Computed values

We ran HSE on a Zn-on-B substitution in c-BN (charge +1, spin 1, about C3v symmetry, nucleus: B with 4 N at 1.54 to 1.57 Å, 1.54 Å from the atom with the most spin, mean of 6 alike) and found that its nuclear quadrupole coupling constant of ¹¹B is 0.30 MHz, its asymmetry of the EFG tensor is 0.76, its atomic spin population (Voronoi partitioning) is 0.000 electrons, its atomic s spin population ρs (PAW sphere) is -0.003 electrons and its atomic p spin population ρp (PAW sphere) is -0.003 electrons.